Relaxed structures from a DFT study of these cases:
- C on Si's site with added H near the interface of nitrided SiO2 on 4H-SiC(11-20)
- C on Si's site near the interface of nitrided SiO2 on 4H-SiC(11-20)

They can include metastable forms and reference structures, such as a clean host or a free molecule. Learned potentials proposed many of the starting structures, and made any amorphous part.

A periodic cell (C69H5N12O60Si106, charge -3), relaxed in r2SCAN:
252
Lattice="10.6618 0 0 0 10.0772 0 0.2082 1.0451 27.3764" pbc="T T T"
Si 2.624 0.171 0.628
C 2.718 2.121 0.574
Si 0.947 2.884 0.682
Si 9.931 5.385 0.717
Si 6.178 7.815 0.74
C 6.295 9.688 0.706
Si 8.005 0.396 0.761
Si 6.257 2.845 0.814
N 0.857 4.652 0.849
Si 4.577 5.278 0.798
Si 0.915 7.831 0.792
N 0.988 9.594 0.844
N 7.849 2.147 0.925
N 6.203 4.599 0.9
N 4.601 7.034 0.886
N 9.985 7.134 0.916
C 0.03 2.122 2.15
C 8.918 4.666 2.138
C 3.61 9.655 2.127
Si 0.072 0.237 2.188
Si 5.367 0.254 2.218
Si 3.565 2.746 2.227
Si 8.91 2.775 2.212
C 3.569 4.637 2.223
Si 1.805 5.262 2.222
Si 7.147 5.278 2.218
C 1.86 7.145 2.216
C 7.19 7.161 2.155
Si 3.635 7.752 2.219
Si 8.961 7.793 2.218
C 8.955 9.691 2.165
C 5.337 2.14 2.263
Si 2.71 0.214 3.717
C 2.687 2.112 3.745
Si 0.911 2.757 3.741
Si 6.287 7.79 3.747
C 0.93 9.687 3.74
C 6.286 9.681 3.733
Si 8.068 0.246 3.761
C 8.062 2.148 3.77
Si 6.27 2.762 3.793
C 0.921 4.642 3.754
C 6.274 4.653 3.766
Si 4.483 5.276 3.772
Si 9.813 5.277 3.763
C 4.506 7.169 3.754
C 9.811 7.178 3.788
Si 0.938 7.797 3.767
Si 0.065 0.238 5.295
Si 5.398 0.222 5.285
C 0.05 2.135 5.295
C 5.374 2.11 5.294
Si 3.602 2.748 5.292
Si 8.934 2.762 5.322
C 3.594 4.635 5.289
C 8.934 4.662 5.305
Si 1.813 5.28 5.287
Si 7.155 5.266 5.311
C 1.821 7.17 5.269
C 7.162 7.164 5.283
Si 3.585 7.795 5.264
C 3.614 9.682 5.256
C 8.952 9.682 5.281
Si 8.941 7.802 5.364
C 2.718 2.139 6.829
Si 6.273 2.732 6.825
Si 0.946 2.776 6.834
C 6.257 4.598 6.811
C 0.93 4.665 6.826
Si 4.499 5.272 6.824
C 4.442 7.167 6.774
Si 0.971 7.814 6.822
Si 6.223 7.759 6.824
C 0.98 9.698 6.822
C 6.283 9.659 6.815
Si 2.74 10.326 6.817
Si 8.081 10.25 6.848
C 8.057 2.09 6.856
Si 9.815 5.338 6.862
C 9.858 7.268 6.959
Si 7.093 5.273 8.348
C 6.833 7.035 8.333
C 1.863 7.174 8.341
H 8.302 7.563 8.346
C 9.347 7.935 8.346
Si 5.401 10.296 8.343
C 5.38 2.115 8.363
C 10.72 2.138 8.365
Si 3.609 2.764 8.364
Si 8.943 2.758 8.371
C 3.61 4.645 8.363
C 8.909 4.652 8.353
Si 1.84 5.278 8.353
Si 3.626 7.789 8.352
C 9.068 9.539 8.352
C 3.624 9.683 8.355
Si 0.102 10.323 8.366
C 9.871 7.263 9.726
Si 9.818 5.327 9.837
Si 6.24 7.759 9.847
C 2.72 2.139 9.919
C 8.054 2.087 9.892
Si 6.278 2.733 9.891
Si 0.938 2.774 9.889
C 6.266 4.602 9.909
C 0.932 4.661 9.887
Si 4.508 5.281 9.885
C 4.46 7.172 9.933
Si 0.986 7.812 9.865
C 0.985 9.696 9.922
C 6.293 9.658 9.871
Si 2.744 10.321 9.896
Si 8.092 10.251 9.854
Si 8.97 7.8 11.316
C 5.384 2.123 11.427
C 10.711 2.127 11.437
Si 8.921 2.745 11.422
Si 3.604 2.762 11.445
C 8.933 4.646 11.408
C 3.623 4.651 11.433
Si 1.833 5.273 11.403
Si 7.156 5.266 11.404
C 1.844 7.175 11.412
C 7.178 7.167 11.383
Si 3.611 7.796 11.441
C 8.959 9.683 11.425
Si 5.418 10.304 11.392
Si 10.733 10.304 11.449
C 3.624 9.691 11.456
Si 9.853 5.282 12.901
C 9.886 7.164 12.886
Si 0.989 7.786 12.938
Si 6.331 7.785 12.936
C 6.309 9.679 12.943
C 2.671 2.137 13.038
C 8.029 2.117 13.028
Si 0.898 2.72 12.991
Si 6.261 2.765 12.953
C 0.938 4.621 12.964
C 6.272 4.652 13.009
Si 4.49 5.282 12.973
C 4.559 7.165 13.011
Si 2.717 10.334 12.987
Si 8.083 10.291 12.971
C 0.964 9.674 13.076
N 2.009 7.102 14.23
N 10.585 2.001 14.325
N 5.237 2.136 14.259
N 3.504 4.623 14.315
N 7.33 7.132 14.259
N 9.02 9.57 14.332
Si 5.357 10.448 14.34
Si 3.652 2.869 14.44
Si 1.889 5.362 14.38
Si 7.255 5.374 14.425
Si 8.947 7.807 14.366
Si 8.996 2.756 14.505
C 9.011 4.661 14.518
Si 3.589 7.814 14.452
C 3.662 9.679 14.474
Si 10.603 10.325 14.532
H 3.156 10.039 15.379
O 6.342 10.116 15.583
O 0.935 5.145 15.723
O 9.669 7.109 15.69
H 8.421 2.278 15.787
O 6.492 4.938 15.804
Si 9.993 5.498 15.86
O 4.159 7.322 15.914
O 3.157 2.517 15.992
O 0.435 9.907 16.085
O 4.165 4.686 17.132
Si 5.751 5.053 17.202
Si 6.391 10.012 17.15
Si 3.343 3.323 17.388
O 9.555 5.091 17.386
Si 4.636 7.592 17.418
O 5.143 9.112 17.643
O 7.773 9.338 17.592
Si 0.53 9.977 17.699
O 6.415 1.397 17.797
O 5.838 6.563 17.769
O 0.402 1.443 18.149
O 1.916 3.583 18.084
O 6.411 4.001 18.241
O 1.948 9.43 18.271
O 4.22 2.509 18.504
O 3.438 7.337 18.484
O 10.081 9.159 18.582
Si 5.827 2.57 18.702
Si 0.954 2.675 19.01
Si 9.885 5.043 18.955
Si 8.525 9.293 19.007
O 0.447 6.056 19.316
Si 2.746 8.513 19.34
O 10.328 3.559 19.427
O 7.888 8.038 19.805
O 8.632 5.508 19.891
O 8.261 10.598 19.948
O 3.929 9.34 20.067
O 6.299 2.347 20.221
O 1.809 2.187 20.294
O 1.794 7.913 20.512
Si 0.663 6.793 20.744
Si 8.437 6.871 20.764
Si 7.199 1.222 20.959
O 9.903 7.414 21.229
Si 4.551 9.794 21.481
O 6.136 10.167 21.456
Si 2.339 1.85 21.769
O 3.736 1.054 21.854
O 1.028 5.718 21.907
O 7.466 6.627 22.022
O 8.052 1.979 22.113
O 1.165 0.982 22.478
O 4.303 8.589 22.527
O 2.642 3.177 22.648
O 9.683 4.12 22.649
O 7.001 4.231 22.928
Si 8.323 3.286 23.045
Si 0.175 5.166 23.18
Si 6.837 5.808 23.292
O 5.297 6.316 23.533
Si 4.924 7.889 23.849
O 10.16 6.375 23.976
O 6.376 8.538 24.061
Si 1.007 10.848 24.082
Si 2.315 3.401 24.226
O 1.206 4.561 24.252
O 10.113 10.737 24.426
O 1.894 9.59 24.516
O 8.57 2.795 24.568
O 7.684 5.991 24.661
O 1.624 2.07 24.821
O 8.865 8.27 25.031
O 7.546 10.532 24.986
O 3.604 3.74 25.107
Si 9.087 6.673 25.139
O 3.969 8.215 25.115
Si 8.876 1.339 25.211
Si 7.411 8.947 25.215
Si 2.821 9.17 25.79
O 9.52 6.136 26.587
O 6.889 8.41 26.625
O 3.368 10.486 26.606
Si 4.041 3.984 26.66
O 9.147 1.313 26.783
O 5.598 3.467 26.838
H 0.424 3.614 26.81
O 4.113 5.618 26.841
O 1.841 8.359 26.779
H 5.962 11.089 27.198

A periodic cell (C69H5N12O60Si106, charge -1), relaxed in r2SCAN:
252
Lattice="10.6618 0 0 0 10.0772 0 0.2082 1.0451 27.3764" pbc="T T T"
Si 2.656 0.154 0.607
C 2.743 2.114 0.565
Si 0.967 2.861 0.642
Si 8.033 0.383 0.732
Si 9.973 5.366 0.675
Si 6.217 7.798 0.715
C 6.321 9.672 0.704
Si 6.285 2.835 0.787
N 0.898 4.624 0.846
Si 4.609 5.269 0.783
Si 0.959 7.822 0.766
N 1.026 9.587 0.846
N 7.871 2.132 0.905
N 6.233 4.588 0.895
N 4.644 7.021 0.904
N 10.032 7.118 0.87
C 0.06 2.107 2.132
C 8.955 4.645 2.112
C 7.231 7.153 2.145
C 3.639 9.641 2.129
Si 0.096 0.217 2.174
Si 5.396 0.246 2.208
C 5.366 2.129 2.247
Si 3.603 2.728 2.211
Si 8.929 2.756 2.179
C 3.605 4.625 2.221
Si 1.841 5.253 2.204
Si 7.187 5.266 2.199
C 1.901 7.134 2.208
Si 3.671 7.735 2.213
Si 9.007 7.778 2.163
C 8.983 9.68 2.152
Si 2.74 0.2 3.721
Si 8.086 0.224 3.741
C 2.714 2.1 3.73
C 8.08 2.124 3.747
Si 0.936 2.731 3.729
C 0.958 4.624 3.744
Si 9.842 5.257 3.72
C 9.861 7.159 3.71
Si 0.99 7.77 3.749
Si 6.329 7.784 3.74
C 0.959 9.664 3.738
C 6.303 9.675 3.732
Si 6.292 2.751 3.77
C 6.309 4.646 3.759
Si 4.521 5.259 3.769
C 4.553 7.159 3.764
Si 8.985 7.775 5.246
Si 0.071 0.212 5.288
Si 5.417 0.229 5.286
C 0.064 2.106 5.27
C 5.402 2.128 5.296
Si 3.619 2.738 5.286
Si 8.95 2.724 5.295
C 3.633 4.627 5.294
C 8.953 4.609 5.256
Si 1.855 5.251 5.287
Si 7.189 5.274 5.298
C 1.904 7.15 5.268
C 7.21 7.168 5.278
Si 3.674 7.783 5.302
C 3.637 9.673 5.269
C 8.959 9.661 5.277
C 9.945 7.098 6.662
C 2.725 2.118 6.821
C 8.065 2.096 6.843
Si 0.945 2.725 6.822
Si 6.292 2.758 6.841
C 0.965 4.608 6.816
C 6.303 4.662 6.841
Si 9.861 5.247 6.783
Si 4.523 5.276 6.84
Si 0.995 7.777 6.786
C 0.954 9.664 6.824
C 6.286 9.685 6.825
Si 2.727 10.303 6.821
C 4.562 7.17 6.855
Si 6.361 7.806 6.859
Si 8.077 10.253 6.86
H 9.434 7.47 7.553
C 8.953 4.654 8.33
C 1.841 7.176 8.34
C 5.378 2.148 8.358
C 10.691 2.097 8.354
Si 3.603 2.766 8.367
Si 8.928 2.755 8.379
C 3.608 4.654 8.363
Si 1.828 5.282 8.354
Si 7.213 5.347 8.373
C 7.297 7.27 8.424
Si 3.625 7.802 8.378
C 8.9 9.552 8.431
C 3.606 9.692 8.363
Si 5.382 10.33 8.363
Si 10.676 10.255 8.374
C 8.557 8.088 9.016
C 9.708 7.27 9.812
Si 0.88 7.812 9.845
C 8.027 2.143 9.916
C 2.693 2.151 9.908
Si 0.904 2.763 9.893
Si 6.265 2.787 9.892
C 0.907 4.669 9.882
C 6.275 4.683 9.89
Si 4.497 5.309 9.897
Si 9.784 5.346 9.858
C 4.506 7.2 9.916
Si 6.325 7.851 9.909
C 0.929 9.694 9.923
C 6.237 9.727 9.903
Si 2.702 10.326 9.904
Si 8.033 10.278 9.919
C 5.36 2.178 11.427
C 10.685 2.151 11.437
Si 8.898 2.774 11.45
C 3.596 4.68 11.43
C 8.906 4.676 11.428
Si 1.803 5.288 11.413
Si 7.13 5.314 11.442
C 1.786 7.192 11.388
Si 3.59 7.816 11.432
Si 8.896 7.857 11.378
Si 5.367 10.351 11.418
Si 3.571 2.789 11.45
C 7.136 7.195 11.455
C 3.58 9.716 11.46
C 8.921 9.736 11.479
Si 10.69 10.329 11.476
Si 9.817 5.321 12.939
C 2.64 2.165 13.037
C 7.994 2.158 13.045
Si 0.865 2.745 13.002
Si 6.226 2.797 12.982
C 0.903 4.648 12.967
C 6.238 4.682 13.021
Si 4.454 5.313 12.992
C 4.512 7.194 13.015
C 9.847 7.201 12.952
Si 0.947 7.808 12.956
Si 6.284 7.818 12.985
C 6.264 9.719 12.963
Si 8.046 10.329 13.021
Si 2.676 10.355 13.002
C 0.925 9.697 13.077
N 1.977 7.128 14.227
N 10.552 2.027 14.324
N 5.196 2.166 14.263
N 3.463 4.647 14.313
N 7.285 7.165 14.3
Si 1.851 5.393 14.395
Si 8.908 7.838 14.431
N 8.98 9.605 14.37
Si 5.316 10.48 14.371
Si 8.968 2.793 14.53
Si 3.615 2.895 14.46
C 8.974 4.695 14.535
Si 7.217 5.404 14.46
Si 3.55 7.842 14.468
C 3.62 9.708 14.486
Si 10.572 10.349 14.555
H 3.105 10.064 15.387
O 6.315 10.149 15.592
O 0.895 5.175 15.724
H 8.396 2.306 15.807
O 6.45 4.932 15.811
O 9.613 7.133 15.755
Si 9.954 5.523 15.899
O 4.14 7.334 15.904
O 3.119 2.538 15.996
O 0.43 9.921 16.08
O 4.138 4.695 17.134
Si 5.723 5.059 17.223
Si 6.37 10.023 17.166
Si 3.317 3.333 17.407
O 9.524 5.065 17.4
Si 4.613 7.602 17.418
O 5.112 9.125 17.63
O 7.747 9.332 17.59
Si 0.517 9.983 17.706
O 6.401 1.408 17.807
O 5.819 6.576 17.761
O 0.378 1.45 18.14
O 1.887 3.591 18.09
O 6.387 4.01 18.256
O 1.939 9.443 18.268
O 4.203 2.512 18.507
O 3.409 7.338 18.467
O 10.064 9.153 18.564
Si 5.81 2.576 18.72
Si 0.933 2.672 19.017
Si 9.863 5.032 18.973
Si 8.511 9.288 19.002
O 0.425 6.054 19.306
Si 2.731 8.515 19.336
O 10.31 3.55 19.448
O 7.883 8.034 19.806
O 8.611 5.5 19.903
O 8.255 10.6 19.933
O 3.928 9.322 20.061
O 6.289 2.345 20.234
O 1.804 2.168 20.282
O 1.778 7.915 20.504
Si 0.655 6.788 20.734
Si 8.43 6.869 20.768
Si 7.198 1.214 20.954
O 9.899 7.402 21.233
O 6.141 10.151 21.447
Si 4.557 9.779 21.47
Si 2.349 1.836 21.75
O 3.743 1.04 21.845
O 1.038 5.704 21.884
O 7.467 6.624 22.033
O 8.056 1.959 22.114
O 1.178 0.97 22.472
O 4.315 8.578 22.526
O 2.653 3.166 22.628
O 9.698 4.099 22.641
O 7.017 4.214 22.938
Si 8.338 3.268 23.035
Si 0.191 5.148 23.154
Si 6.849 5.791 23.293
O 5.311 6.299 23.55
Si 4.955 7.879 23.832
O 10.179 6.358 23.956
O 6.411 8.523 24.043
Si 1.032 10.839 24.07
Si 2.325 3.391 24.199
O 1.22 4.553 24.24
O 10.144 10.706 24.432
O 1.933 9.59 24.517
O 8.598 2.776 24.563
O 7.698 5.978 24.669
O 1.646 2.061 24.817
O 8.899 8.25 25.044
O 7.57 10.514 25.003
O 3.614 3.734 25.091
Si 9.11 6.65 25.114
O 4.026 8.221 25.123
Si 8.906 1.321 25.193
Si 7.443 8.925 25.194
Si 2.871 9.17 25.767
Si 4.061 3.977 26.627
O 9.561 6.102 26.566
O 6.914 8.389 26.614
O 3.415 10.486 26.609
O 9.183 1.3 26.775
O 5.614 3.458 26.829
H 0.436 3.596 26.779
O 4.133 5.606 26.844
O 1.91 8.356 26.78
H 5.988 11.065 27.193

A periodic cell (C69H5N12O60Si106, charge -1), relaxed in r2SCAN:
252
Lattice="10.6618 0 0 0 10.0772 0 0.2082 1.0451 27.3764" pbc="T T T"
Si 2.634 0.169 0.615
C 2.722 2.13 0.567
Si 0.946 2.882 0.649
Si 8.017 0.397 0.744
Si 9.949 5.388 0.703
Si 6.201 7.814 0.731
C 6.304 9.686 0.713
Si 6.267 2.851 0.789
Si 4.588 5.285 0.791
Si 0.934 7.842 0.799
N 7.854 2.15 0.903
N 0.876 4.645 0.859
N 6.213 4.605 0.901
N 4.624 7.037 0.918
N 10.009 7.135 0.935
N 1.004 9.605 0.861
C 0.04 2.127 2.137
C 8.933 4.667 2.133
C 3.618 9.658 2.136
Si 0.075 0.238 2.189
Si 5.376 0.261 2.214
C 5.346 2.144 2.245
Si 3.582 2.743 2.213
Si 8.909 2.774 2.182
C 3.582 4.64 2.226
Si 1.818 5.272 2.218
Si 7.163 5.281 2.211
C 1.874 7.154 2.24
C 7.205 7.169 2.168
Si 3.645 7.752 2.228
Si 8.98 7.798 2.226
C 8.963 9.697 2.17
Si 2.717 0.216 3.726
C 2.69 2.117 3.73
C 8.062 2.144 3.741
Si 0.914 2.751 3.736
Si 9.824 5.287 3.747
C 6.285 9.688 3.737
Si 8.072 0.241 3.756
Si 6.271 2.761 3.77
C 0.935 4.644 3.754
C 6.283 4.657 3.764
Si 4.494 5.273 3.775
C 4.51 7.173 3.783
C 9.832 7.187 3.805
Si 0.956 7.797 3.786
Si 6.295 7.798 3.754
C 0.937 9.689 3.752
Si 0.052 0.24 5.302
Si 5.396 0.231 5.29
C 0.045 2.136 5.282
C 5.372 2.128 5.283
Si 3.6 2.749 5.28
Si 8.928 2.773 5.281
C 3.602 4.644 5.296
C 8.94 4.649 5.267
Si 1.822 5.278 5.297
Si 7.166 5.278 5.3
C 1.82 7.174 5.324
C 7.176 7.17 5.279
Si 3.621 7.796 5.322
C 3.613 9.68 5.273
C 8.942 9.686 5.299
Si 8.939 7.793 5.374
Si 8.056 0.307 6.829
C 2.724 2.126 6.816
C 8.014 2.186 6.772
Si 0.956 2.769 6.821
Si 6.263 2.773 6.812
C 0.948 4.644 6.818
C 6.264 4.649 6.824
Si 9.819 5.228 6.84
Si 4.502 5.281 6.835
C 4.544 7.176 6.849
Si 6.354 7.792 6.846
C 0.933 9.682 6.838
C 6.291 9.684 6.82
Si 2.712 10.309 6.82
Si 0.893 7.789 6.875
C 9.746 7.108 6.981
C 7.36 7.11 8.344
Si 5.396 10.32 8.347
C 5.386 2.138 8.354
C 0.114 2.18 8.356
Si 8.936 2.642 8.365
Si 3.609 2.753 8.363
C 3.605 4.644 8.36
C 8.939 4.551 8.354
Si 7.191 5.231 8.357
Si 1.83 5.273 8.357
C 1.853 7.166 8.351
C 8.954 7.428 8.35
Si 3.626 7.802 8.362
H 8.951 8.512 8.354
C 3.612 9.688 8.356
C 8.942 10.123 8.356
Si 10.708 10.379 8.368
C 9.749 7.104 9.72
Si 0.9 7.786 9.833
Si 6.36 7.793 9.845
C 2.72 2.127 9.913
Si 0.949 2.765 9.895
Si 6.259 2.774 9.9
C 0.946 4.641 9.896
C 6.264 4.65 9.894
Si 9.813 5.222 9.87
Si 4.505 5.284 9.883
C 4.55 7.179 9.877
C 0.934 9.68 9.905
C 6.293 9.685 9.867
Si 2.714 10.308 9.898
Si 8.058 10.381 9.883
C 8.009 2.182 9.962
Si 8.954 7.792 11.324
C 5.374 2.14 11.426
C 10.701 2.13 11.43
Si 3.594 2.761 11.447
C 8.926 4.637 11.444
C 3.619 4.659 11.425
Si 1.831 5.271 11.411
Si 7.155 5.28 11.42
C 1.831 7.176 11.371
C 7.179 7.175 11.404
Si 3.634 7.797 11.411
C 3.612 9.689 11.442
C 8.938 9.688 11.413
Si 5.402 10.314 11.391
Si 10.71 10.307 11.45
Si 8.911 2.757 11.466
Si 9.848 5.286 12.927
C 9.89 7.171 12.884
Si 0.996 7.788 12.931
Si 6.321 7.795 12.948
C 6.294 9.688 12.939
C 2.664 2.14 13.031
C 8.019 2.118 13.048
Si 0.888 2.717 12.992
Si 6.252 2.764 12.971
C 0.932 4.622 12.963
C 6.267 4.656 13.006
Si 4.483 5.286 12.979
C 4.551 7.169 12.994
Si 2.706 10.332 12.985
Si 8.075 10.291 12.982
C 0.952 9.674 13.062
N 2.01 7.103 14.21
N 10.579 2.001 14.319
N 5.224 2.139 14.257
N 3.494 4.623 14.303
N 7.328 7.135 14.252
N 9.014 9.573 14.327
Si 1.883 5.367 14.387
Si 7.246 5.379 14.442
Si 8.945 7.813 14.375
Si 5.349 10.451 14.353
Si 8.995 2.762 14.528
Si 3.641 2.869 14.453
C 9.003 4.67 14.528
Si 3.585 7.818 14.451
C 3.651 9.682 14.467
Si 10.6 10.324 14.541
H 3.14 10.037 15.371
O 6.345 10.112 15.575
O 0.927 5.153 15.718
O 9.668 7.116 15.688
H 8.43 2.287 15.812
O 6.468 4.936 15.796
Si 9.986 5.506 15.882
O 4.167 7.315 15.891
O 3.139 2.52 15.99
O 0.438 9.899 16.075
O 4.153 4.682 17.12
Si 5.737 5.05 17.209
Si 6.385 10.01 17.152
Si 3.33 3.321 17.399
O 9.541 5.091 17.391
Si 4.625 7.591 17.409
O 5.125 9.115 17.615
O 7.761 9.33 17.592
Si 0.526 9.974 17.702
O 6.404 1.402 17.778
O 5.83 6.564 17.757
O 0.387 1.445 18.124
O 1.9 3.58 18.081
O 6.404 3.998 18.235
O 1.948 9.439 18.269
O 4.214 2.506 18.503
O 3.416 7.333 18.453
O 10.074 9.151 18.567
Si 5.823 2.566 18.703
Si 0.936 2.668 19.005
Si 9.87 5.037 18.967
Si 8.521 9.287 19.007
O 0.436 6.048 19.313
Si 2.742 8.507 19.333
O 10.309 3.548 19.422
O 7.886 8.034 19.806
O 8.617 5.503 19.896
O 8.262 10.597 19.941
O 3.944 9.306 20.06
O 6.3 2.338 20.217
O 1.79 2.169 20.283
O 1.789 7.908 20.502
Si 0.66 6.788 20.74
Si 8.432 6.869 20.769
Si 7.201 1.215 20.957
O 9.901 7.405 21.231
Si 4.556 9.782 21.472
O 6.14 10.157 21.453
O 3.736 1.044 21.826
Si 2.339 1.837 21.75
O 1.033 5.711 21.899
O 7.467 6.627 22.034
O 8.048 1.971 22.117
O 1.175 0.967 22.478
O 4.303 8.595 22.54
O 2.643 3.165 22.632
O 9.681 4.118 22.647
O 7.002 4.225 22.945
Si 8.324 3.28 23.043
Si 0.178 5.159 23.167
Si 6.841 5.804 23.298
O 5.304 6.315 23.554
Si 4.936 7.891 23.849
O 10.175 6.37 23.975
O 6.389 8.539 24.066
Si 1.019 10.842 24.077
Si 2.315 3.394 24.203
O 1.204 4.548 24.246
O 10.128 10.726 24.436
O 1.902 9.585 24.535
O 8.583 2.79 24.571
O 7.692 5.991 24.672
O 1.643 2.061 24.822
O 8.883 8.268 25.048
O 7.555 10.53 25.016
O 3.601 3.748 25.093
Si 9.1 6.669 25.127
O 3.997 8.223 25.136
Si 8.891 1.336 25.204
Si 7.427 8.941 25.211
Si 2.842 9.172 25.787
Si 4.043 3.993 26.631
O 9.543 6.14 26.587
O 6.905 8.401 26.632
O 3.389 10.492 26.619
O 9.169 1.311 26.787
O 5.597 3.476 26.829
H 0.415 3.621 26.785
O 4.114 5.623 26.85
O 1.878 8.369 26.809
H 5.972 11.078 27.199
